Relaxed structures from a DFT study of O on C's site at the coherent twin boundary on (111) in C (Fd-3m)

They can include metastable forms and reference structures, such as a clean host or a free molecule. Learned potentials proposed many of the starting structures, and made any amorphous part.

A guest at one site (C431O), relaxed in r2SCAN:
432
Lattice="7.5515 -4.3599 0 0 8.7197 0 0 0 37.0507" pbc="T T T"
C 3.783 -2.183 1.513
C 6.319 -2.219 1.514
C 2.552 0.007 1.522
C 5.04 -0.022 1.514
C 1.283 2.206 1.522
C 3.775 2.179 1.513
C 6.27 2.169 1.516
C 5.014 4.345 1.516
C 0.001 4.367 1.513
C 2.501 4.375 1.514
C 1.239 6.581 1.514
O 0.233 0.134 1.703
C 3.795 -0.735 2.03
C 6.308 -0.74 2.031
C 5.026 1.424 2.027
C 2.535 1.463 2.034
C 7.543 1.47 2.031
C 3.747 3.64 2.027
C 1.261 3.653 2.03
C 2.513 5.832 2.031
C 5.046 5.797 2.031
C 1.334 -0.682 2.09
C 0.076 1.495 2.09
C 6.066 3.502 2.112
C 5.04 -2.909 3.573
C 1.283 -0.722 3.605
C 3.785 -0.729 3.579
C 6.3 -0.728 3.577
C 5.034 1.446 3.578
C 0.016 1.471 3.605
C 2.528 1.459 3.582
C 1.262 3.642 3.579
C 3.77 3.635 3.578
C 6.27 3.62 3.58
C 0.001 5.818 3.573
C 2.52 5.819 3.577
C 6.295 -3.635 4.085
C 2.53 -1.454 4.106
C 5.041 -1.455 4.09
C 1.273 0.735 4.11
C 3.781 0.724 4.094
C 6.296 0.727 4.089
C 0.006 2.918 4.106
C 2.519 2.912 4.094
C 5.022 2.899 4.114
C 1.261 5.093 4.09
C 3.778 5.088 4.089
C 0 7.268 4.085
C 6.296 -3.634 5.63
C 2.525 -1.454 5.641
C 5.039 -1.454 5.633
C 1.266 0.73 5.643
C 3.779 0.726 5.637
C 6.296 0.727 5.633
C 0.004 2.913 5.641
C 2.518 2.909 5.637
C 5.027 2.902 5.644
C 1.261 5.09 5.633
C 3.778 5.088 5.633
C 0.001 7.269 5.63
C 6.296 -2.179 6.147
C 0.003 0.001 6.146
C 5.038 0 6.147
C 6.293 2.18 6.147
C 2.519 4.362 6.147
C 5.035 4.359 6.147
C 1.261 6.541 6.147
C 3.781 -2.18 6.15
C 2.522 0 6.153
C 1.262 2.184 6.153
C 3.774 2.179 6.155
C 0.003 4.364 6.15
C 3.78 -2.18 7.688
C 6.295 -2.18 7.687
C 0.002 0.001 7.686
C 2.52 0 7.69
C 5.037 0 7.687
C 1.261 2.182 7.69
C 3.775 2.179 7.691
C 6.295 2.18 7.687
C 0.002 4.362 7.688
C 2.519 4.362 7.687
C 5.036 4.361 7.687
C 1.26 6.541 7.687
C 5.037 -2.906 8.205
C 1.261 -0.726 8.204
C 3.779 -0.726 8.205
C 6.295 -0.726 8.204
C 0.002 1.454 8.204
C 2.519 1.454 8.208
C 5.036 1.454 8.204
C 1.261 3.635 8.205
C 3.777 3.634 8.204
C 6.295 3.634 8.203
C 0.002 5.815 8.205
C 2.519 5.814 8.204
C 5.036 -2.906 9.769
C 1.26 -0.726 9.769
C 3.778 -0.726 9.769
C 6.295 -0.726 9.768
C 0.002 1.454 9.769
C 2.519 1.454 9.77
C 5.036 1.454 9.769
C 1.26 3.634 9.769
C 3.777 3.634 9.769
C 6.295 3.634 9.768
C 0.002 5.814 9.769
C 2.519 5.814 9.768
C 3.778 -2.18 10.285
C 6.295 -2.179 10.285
C 0.002 0 10.285
C 2.519 0 10.286
C 5.036 0 10.286
C 1.26 2.181 10.286
C 3.777 2.18 10.286
C 6.295 2.181 10.285
C 0.002 4.361 10.285
C 2.519 4.361 10.286
C 5.036 4.36 10.285
C 1.26 6.54 10.285
C 3.777 -2.18 11.824
C 6.294 -2.18 11.824
C 0.001 0 11.824
C 2.519 0 11.824
C 5.036 0 11.824
C 1.26 2.18 11.824
C 3.777 2.18 11.824
C 6.294 2.18 11.824
C 0.001 4.36 11.824
C 2.519 4.36 11.824
C 5.036 4.36 11.824
C 1.26 6.54 11.824
C 6.294 -3.633 12.337
C 2.519 -1.453 12.338
C 5.036 -1.453 12.337
C 1.26 0.727 12.337
C 3.777 0.727 12.337
C 6.294 0.727 12.337
C 0.001 2.907 12.338
C 2.519 2.907 12.337
C 5.036 2.907 12.337
C 1.26 5.087 12.337
C 3.777 5.087 12.337
C 0.001 7.267 12.337
C 6.294 -3.633 13.877
C 2.518 -1.453 13.877
C 5.035 -1.453 13.877
C 1.26 0.727 13.877
C 3.777 0.727 13.877
C 6.294 0.727 13.877
C 0.001 2.907 13.877
C 2.518 2.907 13.877
C 5.035 2.907 13.877
C 1.26 5.087 13.877
C 3.777 5.087 13.877
C 0.001 7.267 13.877
C 5.035 -2.906 14.39
C 1.26 -0.727 14.39
C 3.777 -0.727 14.39
C 6.294 -0.726 14.39
C 0.001 1.453 14.39
C 2.518 1.453 14.39
C 5.035 1.453 14.39
C 1.26 3.633 14.39
C 3.777 3.633 14.39
C 6.294 3.633 14.39
C 0.001 5.813 14.39
C 2.518 5.813 14.39
C 5.035 -2.907 15.93
C 1.259 -0.727 15.93
C 3.777 -0.727 15.93
C 6.294 -0.727 15.93
C 0.001 1.453 15.93
C 2.518 1.453 15.93
C 5.035 1.453 15.93
C 1.259 3.633 15.93
C 3.777 3.633 15.93
C 6.294 3.633 15.93
C 0.001 5.813 15.93
C 2.518 5.813 15.93
C 3.776 -2.18 16.443
C 6.294 -2.18 16.443
C 0.001 0 16.443
C 2.518 0 16.443
C 5.035 0 16.443
C 1.259 2.18 16.443
C 3.776 2.18 16.443
C 6.294 2.18 16.443
C 0.001 4.36 16.443
C 2.518 4.36 16.443
C 5.035 4.36 16.443
C 1.259 6.54 16.443
C 3.776 -2.18 17.983
C 6.293 -2.18 17.983
C 0 0 17.983
C 2.518 0 17.983
C 5.035 0 17.983
C 1.259 2.18 17.983
C 3.776 2.18 17.983
C 6.293 2.18 17.983
C 0 4.36 17.983
C 2.518 4.36 17.983
C 5.035 4.36 17.983
C 1.259 6.54 17.983
C 6.293 -3.633 18.497
C 2.518 -1.454 18.497
C 5.035 -1.454 18.497
C 1.259 0.726 18.497
C 3.776 0.726 18.497
C 6.293 0.726 18.497
C 0 2.906 18.497
C 2.518 2.906 18.497
C 5.035 2.906 18.497
C 1.259 5.086 18.497
C 3.776 5.086 18.497
C 0 7.266 18.497
C 6.293 -3.634 20.036
C 2.517 -1.454 20.036
C 5.034 -1.454 20.036
C 1.259 0.726 20.036
C 3.776 0.726 20.036
C 6.293 0.726 20.036
C 0 2.906 20.036
C 2.517 2.906 20.036
C 5.034 2.906 20.036
C 1.259 5.086 20.036
C 3.776 5.086 20.036
C 0 7.266 20.036
C 5.034 -2.907 20.55
C 1.259 -0.727 20.55
C 3.776 -0.727 20.55
C 6.293 -0.727 20.55
C 0 1.453 20.55
C 2.517 1.453 20.55
C 5.034 1.453 20.55
C 1.259 3.633 20.55
C 3.776 3.633 20.55
C 6.293 3.633 20.55
C 0 5.813 20.55
C 2.517 5.813 20.55
C 5.034 -2.907 22.09
C 1.258 -0.727 22.09
C 3.775 -0.727 22.09
C 6.293 -0.727 22.09
C 0 1.453 22.09
C 2.517 1.453 22.09
C 5.034 1.453 22.09
C 1.258 3.633 22.09
C 3.775 3.633 22.09
C 6.293 3.633 22.09
C 0 5.812 22.09
C 2.517 5.813 22.09
C 6.293 -2.181 22.603
C 2.517 -0.001 22.603
C 5.034 -0.001 22.603
C 1.258 2.179 22.603
C 3.775 2.179 22.603
C 6.293 2.179 22.603
C 0 4.359 22.603
C 2.517 4.359 22.603
C 5.034 4.359 22.603
C 1.258 6.539 22.603
C 3.775 6.539 22.603
C 0 8.719 22.603
C 6.292 -2.181 24.143
C 2.517 -0.001 24.143
C 5.034 -0.001 24.143
C 1.258 2.179 24.143
C 3.775 2.179 24.143
C 6.292 2.179 24.143
C -0.001 4.359 24.143
C 2.517 4.359 24.143
C 5.034 4.359 24.143
C 1.258 6.539 24.143
C 3.775 6.539 24.143
C -0.001 8.719 24.143
C 5.034 -1.454 24.656
C 1.258 0.726 24.656
C 3.775 0.726 24.656
C 6.292 0.726 24.656
C -0.001 2.906 24.656
C 2.516 2.906 24.656
C 5.034 2.906 24.656
C 1.258 5.086 24.656
C 3.775 5.086 24.656
C 6.292 5.086 24.656
C -0.001 7.266 24.656
C 2.516 7.266 24.656
C 5.033 -1.454 26.194
C 7.55 -1.454 26.194
C 1.258 0.726 26.195
C 3.775 0.726 26.194
C 6.292 0.726 26.194
C 2.516 2.906 26.194
C 5.033 2.906 26.194
C 7.55 2.906 26.194
C 1.258 5.085 26.194
C 3.775 5.085 26.194
C 6.292 5.085 26.194
C 2.516 7.265 26.194
C 7.55 -2.908 26.711
C 3.775 -0.728 26.711
C 6.292 -0.728 26.711
C 2.516 1.452 26.711
C 5.033 1.452 26.711
C 7.55 1.452 26.711
C 1.258 3.632 26.711
C 3.775 3.632 26.711
C 6.292 3.632 26.711
C 2.516 5.812 26.711
C 5.033 5.812 26.711
C 1.257 7.992 26.711
C 7.55 -2.908 28.275
C 3.774 -0.728 28.275
C 6.291 -0.728 28.275
C 2.516 1.452 28.276
C 5.033 1.452 28.275
C 7.55 1.452 28.275
C 1.257 3.632 28.275
C 3.774 3.632 28.275
C 6.292 3.632 28.275
C 2.516 5.812 28.275
C 5.033 5.812 28.275
C 1.257 7.992 28.275
C 5.033 -1.454 28.792
C 7.55 -1.455 28.792
C 1.257 0.725 28.792
C 3.775 0.725 28.792
C 6.291 0.725 28.792
C 2.516 2.905 28.792
C 5.033 2.905 28.792
C 7.55 2.905 28.792
C 1.257 5.085 28.792
C 3.774 5.085 28.792
C 6.291 5.085 28.792
C 2.515 7.265 28.792
C 5.032 -1.454 30.331
C 7.55 -1.455 30.33
C 1.257 0.725 30.331
C 3.775 0.725 30.331
C 6.291 0.724 30.331
C 2.516 2.905 30.331
C 5.033 2.905 30.33
C 7.55 2.905 30.331
C 1.257 5.084 30.331
C 3.773 5.085 30.331
C 6.291 5.085 30.331
C 2.515 7.265 30.33
C 6.291 -2.181 30.844
C 2.516 -0.001 30.844
C 5.033 -0.002 30.845
C 7.55 -0.003 30.843
C 1.257 2.179 30.844
C 3.775 2.179 30.843
C 6.291 2.177 30.843
C 2.515 4.358 30.845
C 5.032 4.358 30.843
C 7.55 4.358 30.845
C 1.257 6.538 30.844
C 3.772 6.539 30.843
C 6.289 -2.181 32.383
C 2.517 -0.001 32.384
C 5.032 -0.002 32.387
C 7.549 -0.004 32.383
C 1.258 2.18 32.384
C 3.776 2.179 32.383
C 6.29 2.176 32.383
C 2.515 4.358 32.387
C 5.03 4.359 32.383
C 7.549 4.358 32.385
C 1.257 6.536 32.383
C 3.771 6.539 32.383
C 7.549 -2.906 32.896
C 3.774 -0.728 32.9
C 6.291 -0.729 32.9
C 7.549 1.446 32.893
C 2.52 1.455 32.894
C 5.032 1.451 32.899
C 1.257 3.632 32.9
C 3.773 3.632 32.899
C 6.288 3.63 32.894
C 2.514 5.812 32.9
C 5.027 5.814 32.893
C 1.258 7.99 32.896
C 7.549 -2.904 34.433
C 3.775 -0.728 34.445
C 6.291 -0.729 34.444
C 7.548 1.443 34.429
C 2.522 1.456 34.43
C 5.032 1.45 34.443
C 1.257 3.632 34.445
C 3.773 3.632 34.443
C 6.286 3.629 34.431
C 2.514 5.812 34.444
C 5.024 5.815 34.429
C 1.26 7.989 34.433
C 1.273 0.734 34.932
C 7.547 2.886 34.929
C 6.273 5.092 34.929
C 5.033 -1.457 34.957
C 7.55 -1.454 34.957
C 3.775 0.725 34.956
C 6.29 0.723 34.956
C 2.515 2.906 34.956
C 5.03 2.904 34.955
C 1.255 5.087 34.957
C 3.772 5.085 34.956
C 2.516 7.265 34.957
C 2.516 -1.452 36.504
C 5.038 -1.462 36.505
C 1.255 0.724 36.473
C 3.772 0.723 36.503
C 6.29 0.726 36.503
C 0.001 2.904 36.504
C 2.513 2.905 36.503
C 5.03 2.904 36.501
C 7.543 2.905 36.473
C 1.253 5.093 36.505
C 3.775 5.084 36.503
C 6.288 5.079 36.473
C 7.542 4.354 36.739
C 6.304 -2.197 37.017
C 2.512 -0.003 37.018
C 5.035 -0.008 37.018
C 7.549 0.002 37.019
C 1.254 2.176 37.018
C 3.772 2.177 37.017
C 6.287 2.182 37.016
C 2.511 4.364 37.018
C 5.034 4.352 37.016
C 3.776 6.536 37.019
C 1.25 6.557 37.017

A guest at one site (C431O), relaxed in r2SCAN:
432
Lattice="7.5515 -4.3599 0 0 8.7197 0 0 0 37.0507" pbc="T T T"
O -0.001 0.265 1.317
C 6.281 -2.151 1.499
C 2.535 -0.021 1.526
C 5.035 -0.01 1.516
C 1.269 2.209 1.499
C 3.767 2.167 1.515
C 6.273 2.164 1.531
C 2.515 4.35 1.516
C 5.015 4.339 1.526
C 0 4.367 1.515
C 1.278 6.524 1.531
C 3.784 6.527 1.515
C 3.801 -0.74 2.029
C 6.29 -0.717 2.024
C 2.51 1.441 2.029
C 5.018 1.42 2.032
C -0.001 1.532 1.962
C 1.261 3.643 2.024
C 3.749 3.62 2.029
C 0 5.813 2.036
C 2.532 5.78 2.032
C 5.04 5.801 2.029
C 6.075 3.492 2.128
C 1.475 7.851 2.128
C 0 1.413 3.53
C 3.782 -0.747 3.578
C 6.293 -0.742 3.568
C 2.515 1.436 3.568
C 5.027 1.429 3.579
C 1.257 3.618 3.568
C 3.768 3.613 3.578
C 6.272 3.599 3.583
C 0 5.797 3.574
C 2.523 5.789 3.579
C 5.036 5.796 3.568
C 1.278 7.959 3.583
C 5.038 -1.472 4.087
C 1.26 0.701 4.069
C 3.773 0.705 4.089
C 6.292 0.708 4.088
C 0 2.882 4.066
C 2.512 2.888 4.087
C 5.018 2.877 4.114
C 1.258 5.067 4.088
C 3.777 5.065 4.089
C 6.291 5.06 4.069
C 0 7.245 4.084
C 2.532 7.237 4.114
C 5.037 -1.474 5.629
C 1.256 0.706 5.619
C 3.773 0.706 5.63
C 6.292 0.706 5.628
C 0 2.881 5.618
C 2.514 2.886 5.629
C 5.025 2.881 5.641
C 1.258 5.066 5.628
C 3.778 5.066 5.63
C 6.295 5.065 5.619
C 0 7.246 5.626
C 2.526 7.241 5.641
C 6.294 -2.202 6.137
C 2.517 -0.021 6.142
C 5.034 -0.02 6.142
C 1.257 2.158 6.137
C 3.77 2.158 6.15
C 6.291 2.159 6.144
C 0 4.338 6.137
C 2.516 4.34 6.142
C 5.034 4.339 6.142
C 1.259 6.519 6.144
C 3.781 6.518 6.15
C 0 8.7 6.137
C 6.294 -2.199 7.68
C 2.515 -0.018 7.682
C 5.034 -0.019 7.682
C 1.257 2.161 7.68
C 3.772 2.16 7.685
C 6.293 2.161 7.682
C 0 4.339 7.679
C 2.517 4.341 7.682
C 5.035 4.342 7.682
C 1.258 6.521 7.682
C 3.779 6.52 7.685
C 0 8.702 7.679
C 3.776 -0.745 8.199
C 6.293 -0.745 8.197
C 0 1.435 8.198
C 2.515 1.435 8.201
C 5.033 1.435 8.2
C 1.258 3.614 8.197
C 3.775 3.615 8.199
C 6.293 3.615 8.198
C 0 5.794 8.198
C 2.517 5.795 8.2
C 5.036 5.795 8.201
C 1.258 7.975 8.198
C 3.775 -0.742 9.764
C 6.293 -0.743 9.763
C 0 1.438 9.763
C 2.516 1.438 9.765
C 5.034 1.438 9.764
C 1.258 3.617 9.763
C 3.775 3.618 9.764
C 6.293 3.618 9.764
C 0 5.797 9.764
C 2.517 5.797 9.764
C 5.035 5.797 9.765
C 1.258 7.977 9.764
C 6.293 -2.195 10.281
C 2.516 -0.015 10.281
C 5.034 -0.015 10.281
C 1.258 2.165 10.281
C 3.775 2.165 10.281
C 6.293 2.165 10.281
C 0 4.345 10.281
C 2.517 4.345 10.281
C 5.034 4.345 10.281
C 1.258 6.525 10.281
C 3.776 6.525 10.281
C 0 8.705 10.281
C 6.293 -2.193 11.821
C 2.517 -0.013 11.821
C 5.034 -0.013 11.821
C 1.258 2.167 11.821
C 3.775 2.167 11.821
C 6.293 2.167 11.821
C 0 4.347 11.821
C 2.517 4.347 11.821
C 5.034 4.347 11.821
C 1.258 6.527 11.821
C 3.775 6.527 11.821
C 0 8.707 11.821
C 5.034 -1.465 12.335
C 1.258 0.715 12.335
C 3.775 0.715 12.334
C 6.292 0.715 12.334
C 0 2.895 12.335
C 2.517 2.894 12.335
C 5.034 2.894 12.335
C 1.258 5.074 12.334
C 3.775 5.074 12.334
C 6.293 5.074 12.335
C 0 7.254 12.334
C 2.517 7.254 12.335
C 5.034 -1.463 13.875
C 1.258 0.717 13.875
C 3.775 0.717 13.875
C 6.292 0.717 13.875
C 0 2.897 13.875
C 2.517 2.897 13.875
C 5.034 2.897 13.875
C 1.258 5.077 13.875
C 3.775 5.077 13.875
C 6.292 5.077 13.875
C 0 7.257 13.875
C 2.517 7.257 13.875
C 3.775 -0.736 14.389
C 6.292 -0.736 14.389
C 0 1.444 14.389
C 2.517 1.444 14.389
C 5.034 1.444 14.389
C 1.258 3.624 14.389
C 3.775 3.624 14.389
C 6.292 3.624 14.389
C 0 5.804 14.389
C 2.517 5.804 14.389
C 5.034 5.804 14.389
C 1.258 7.984 14.389
C 3.775 -0.734 15.93
C 6.292 -0.733 15.93
C 0 1.446 15.93
C 2.517 1.446 15.93
C 5.034 1.446 15.93
C 1.258 3.626 15.93
C 3.775 3.626 15.93
C 6.292 3.626 15.93
C 0 5.806 15.93
C 2.517 5.806 15.93
C 5.034 5.806 15.93
C 1.258 7.986 15.93
C 6.292 -2.186 16.444
C 2.517 -0.006 16.444
C 5.034 -0.006 16.444
C 1.258 2.174 16.444
C 3.775 2.174 16.444
C 6.292 2.174 16.444
C 0 4.354 16.444
C 2.517 4.354 16.444
C 5.034 4.354 16.444
C 1.258 6.534 16.444
C 3.775 6.534 16.444
C 0 8.714 16.444
C 6.292 -2.184 17.985
C 2.517 -0.004 17.985
C 5.034 -0.004 17.985
C 1.258 2.176 17.985
C 3.775 2.176 17.985
C 6.292 2.176 17.985
C 0 4.356 17.985
C 2.517 4.356 17.985
C 5.034 4.356 17.985
C 1.258 6.536 17.985
C 3.775 6.536 17.985
C 0 8.716 17.985
C 5.034 -1.457 18.498
C 1.258 0.723 18.498
C 3.775 0.723 18.498
C 6.292 0.723 18.498
C 0 2.903 18.498
C 2.517 2.903 18.498
C 5.034 2.903 18.498
C 1.258 5.083 18.498
C 3.775 5.083 18.498
C 6.292 5.083 18.498
C 0 7.263 18.498
C 2.517 7.263 18.498
C 5.034 -1.454 20.039
C 1.258 0.726 20.039
C 3.775 0.726 20.039
C 6.292 0.726 20.039
C 0 2.906 20.039
C 2.517 2.906 20.039
C 5.034 2.906 20.039
C 1.258 5.086 20.039
C 3.775 5.086 20.039
C 6.292 5.086 20.039
C 0 7.265 20.039
C 2.517 7.265 20.039
C 5.034 -2.907 20.553
C 1.258 -0.727 20.553
C 3.775 -0.727 20.553
C 6.292 -0.727 20.553
C 0 1.453 20.553
C 2.517 1.453 20.553
C 5.034 1.453 20.553
C 1.258 3.633 20.553
C 3.775 3.633 20.553
C 6.292 3.633 20.553
C 0 5.813 20.553
C 2.517 5.813 20.553
C 5.034 -2.905 22.094
C 1.258 -0.725 22.094
C 3.775 -0.725 22.094
C 6.292 -0.725 22.094
C 0 1.455 22.094
C 2.517 1.455 22.094
C 5.034 1.455 22.094
C 1.258 3.635 22.094
C 3.775 3.635 22.094
C 6.292 3.635 22.094
C 0 5.815 22.094
C 2.517 5.815 22.094
C 3.775 -2.177 22.607
C 6.292 -2.177 22.607
C -0.001 0.003 22.607
C 2.517 0.003 22.607
C 5.034 0.003 22.607
C 1.258 2.183 22.607
C 3.775 2.183 22.607
C 6.292 2.183 22.607
C -0.001 4.363 22.607
C 2.517 4.363 22.607
C 5.034 4.363 22.607
C 1.258 6.542 22.607
C 3.775 -2.175 24.148
C 6.292 -2.175 24.148
C -0.001 0.005 24.148
C 2.517 0.005 24.148
C 5.034 0.005 24.148
C 1.258 2.185 24.148
C 3.775 2.185 24.148
C 6.292 2.185 24.148
C -0.001 4.365 24.148
C 2.517 4.365 24.148
C 5.034 4.365 24.148
C 1.258 6.545 24.148
C 6.292 -3.628 24.662
C 2.517 -1.448 24.662
C 5.034 -1.448 24.662
C 1.258 0.732 24.662
C 3.775 0.732 24.662
C 6.292 0.732 24.662
C -0.001 2.912 24.662
C 2.517 2.912 24.662
C 5.034 2.912 24.662
C 1.258 5.092 24.662
C 3.775 5.092 24.662
C -0.001 7.272 24.662
C 6.292 -3.625 26.202
C 2.517 -1.445 26.202
C 5.034 -1.445 26.202
C 1.258 0.735 26.202
C 3.775 0.734 26.202
C 6.292 0.735 26.202
C -0.001 2.914 26.202
C 2.517 2.914 26.202
C 5.034 2.914 26.202
C 1.258 5.094 26.202
C 3.775 5.094 26.202
C -0.001 7.274 26.202
C 5.034 -2.898 26.719
C 1.258 -0.718 26.719
C 3.775 -0.718 26.719
C 6.292 -0.718 26.719
C -0.001 1.462 26.719
C 2.517 1.462 26.719
C 5.034 1.462 26.719
C 1.258 3.642 26.719
C 3.775 3.642 26.719
C 6.292 3.642 26.719
C -0.001 5.822 26.719
C 2.517 5.822 26.719
C 5.034 -2.895 28.284
C 1.258 -0.716 28.284
C 3.775 -0.716 28.284
C 6.292 -0.715 28.284
C -0.001 1.465 28.284
C 2.517 1.464 28.284
C 5.034 1.464 28.284
C 1.258 3.644 28.284
C 3.775 3.644 28.284
C 6.293 3.644 28.284
C -0.001 5.824 28.284
C 2.517 5.824 28.284
C 6.292 -3.621 28.801
C 2.516 -1.442 28.801
C 5.034 -1.441 28.801
C 1.258 0.738 28.801
C 3.775 0.738 28.801
C 6.292 0.739 28.801
C -0.001 2.919 28.801
C 2.517 2.918 28.801
C 5.034 2.918 28.801
C 1.258 5.098 28.801
C 3.775 5.098 28.801
C -0.001 7.278 28.801
C 6.292 -3.619 30.341
C 2.516 -1.439 30.34
C 5.033 -1.439 30.34
C 1.258 0.741 30.341
C 3.775 0.741 30.34
C 6.292 0.741 30.341
C -0.001 2.921 30.341
C 2.517 2.921 30.34
C 5.034 2.92 30.34
C 1.258 5.101 30.341
C 3.775 5.1 30.34
C -0.001 7.28 30.341
C 3.774 -2.165 30.853
C 6.292 -2.165 30.854
C -0.001 0.014 30.855
C 2.516 0.014 30.854
C 5.034 0.015 30.854
C 1.258 2.195 30.854
C 3.776 2.195 30.853
C 6.293 2.194 30.855
C -0.001 4.376 30.856
C 2.517 4.375 30.854
C 5.034 4.374 30.854
C 1.258 6.554 30.855
C 3.774 -2.163 32.393
C 6.292 -2.162 32.394
C -0.001 0.016 32.396
C 2.517 0.017 32.395
C 5.033 0.017 32.395
C 1.259 2.198 32.394
C 3.777 2.197 32.393
C 6.293 2.197 32.397
C -0.001 4.378 32.398
C 2.517 4.377 32.395
C 5.034 4.376 32.395
C 1.258 6.556 32.397
C 5.031 -2.888 32.905
C 1.258 -0.71 32.91
C 3.774 -0.71 32.908
C 6.292 -0.708 32.909
C -0.001 1.472 32.906
C 2.519 1.472 32.905
C 5.034 1.47 32.91
C 6.293 3.65 32.91
C 1.258 3.652 32.909
C 3.776 3.65 32.908
C -0.001 5.834 32.914
C 2.516 5.83 32.91
C 5.029 -2.886 34.442
C 3.774 -0.709 34.45
C 6.292 -0.706 34.45
C -0.001 1.475 34.443
C 2.522 1.474 34.442
C 1.259 3.654 34.45
C 3.777 3.651 34.45
C 1.26 -0.707 34.453
C 5.034 1.471 34.453
C 6.291 3.653 34.453
C -0.001 5.837 34.461
C 2.516 5.831 34.453
C 6.283 -3.608 34.949
C 1.267 0.752 34.949
C 2.516 -1.437 34.967
C 5.031 -1.433 34.96
C 3.775 0.743 34.965
C 6.293 0.747 34.969
C -0.001 2.928 34.96
C 2.52 2.926 34.96
C 5.034 2.923 34.967
C 1.258 5.107 34.969
C 3.775 5.103 34.965
C -0.001 7.296 34.98
C 6.278 -3.598 36.479
C 2.516 -1.44 36.511
C 5.029 -1.433 36.5
C 3.773 0.739 36.509
C 6.293 0.748 36.512
C 1.272 0.762 36.479
C -0.001 2.931 36.499
C 2.521 2.927 36.5
C 5.034 2.919 36.511
C 1.257 5.107 36.512
C 3.778 5.099 36.509
C -0.001 7.306 36.544
C 3.777 -2.171 37.022
C 6.284 -2.151 37.006
C 2.513 0.006 37.025
C 5.032 0.014 37.022
C -0.001 0.097 36.958
C 1.267 2.209 37.006
C 3.773 2.189 37.022
C 6.29 2.202 37.038
C -0.001 4.378 37.022
C 2.518 4.373 37.022
C 5.037 4.366 37.025
C 1.261 6.562 37.038
